DFT results

We ran DFT-LDA on Ge substituting for Mo in γ-MoC (P-6m2) (1 in 18) (remark: doubtful: it includes the strain energy of another functional's geometry) and found that its substitution energy is 5.23 eV.

When the (001) face of Ga2In2IrSr (Pmma) (21.8 Å film) is calculated with BEEF-vdW, the density of states within about 0.2 eV of the Fermi energy is 0.398 states/eV per atom.

When the point defect Ni_Fe (next to 6 Al and 2 Ga) in ordered FeGa0.25Al0.75 (Pmmm) (1 in 16) is calculated with MACE-MPA-0 (machine-learned potential), the substitution energy is -0.79 eV.

We ran HISS on the (010) face of InAg2Mg8 (Imm2) (14.2 Å film) and found that its calculated Eg is 0.00 eV.

When Pt7Rh4Ru (P-3m1) is calculated with PET-OMAD-S (machine-learned potential), the E_f is 0.00 eV per atom.

When the point defect Zn_Ag (site 1 of 2) in SnAg3 (I4/mmm) (1 in 24) is calculated with r²SCAN+SOC, the density of states within about 0.4 eV of the Fermi energy is 0.283 states/eV per atom.

We ran PET-MAD-S 1.6 (machine-learned potential) on the point defect Va_F[0] in TcCs2F6 (P-3m1) (27-atom cell, from the pure elements) and found that its formation energy E_f is 4.64 eV.

Experiment gives ZnO (P63mc) an electron affinity of 4.4 eV. When the (110) surface of ZnO (I4cm) (9.0 Å film) is calculated with r2SCAN meta-GGA, the conduction band minimum below the vacuum level is 4.35 eV.